InPd₂Sn [No. 59] by r²SCAN => quadrupole coupling size (In) 136 MHz, highest NQR line (In) 22.6 MHz, field gradient Vzz (Sn) 7.89 ×10²¹ V/m², field gradient's asymmetry (Sn) 0.27
Ir₅SbSc₂ [No. 55] by r²SCAN => quadrupole coupling size (Sb) 120 MHz, highest NQR line (Sb) 33.8 MHz
K₅NaO₂Se [No. 123] by r2SCAN+rVV10 => quadrupole coupling size (O) 0.966 MHz, highest NQR line (O) 0.290 MHz, field gradient Vzz (Se) 0.23 ×10²¹ V/m², field gradient's asymmetry (Se) 0.00
Au₄Ba₂BiGe₃ [No. 115] by r²SCAN => quadrupole coupling size (Bi) 366 MHz, highest NQR line (Bi) 61.0 MHz
Ba₂Cr₂CuF₁₄Zn [No. 15] by r2SCAN+U => quadrupole coupling size (Cu) 124 MHz, highest NQR line (Cu) 63.7 MHz, field gradient Vzz (Zn) 4.17 ×10²¹ V/m², field gradient's asymmetry (Zn) 0.61, quadrupole coupling size (Zn) 12.3 MHz, highest NQR line (Zn) 3.47 MHz
AcBr₆CsMn [No. 163] by r2SCAN+U+rVV10 => quadrupole coupling size (Br) 70.2 MHz, highest NQR line (Br) 39.5 MHz
V2Rh3In [P4/mmm] by r²SCAN => quadrupole coupling size (In) 105 MHz, highest NQR line (In) 17.6 MHz
Ca₂H₂O₆S [No. 15] by r²SCAN => quadrupole coupling size (H) 0.295 MHz, highest NQR line (H) 0.223 MHz, field gradient Vzz (S) -1.03 ×10²¹ V/m², field gradient's asymmetry (S) 0.77, quadrupole coupling size (S) 1.73 MHz, highest NQR line (S) 0.945 MHz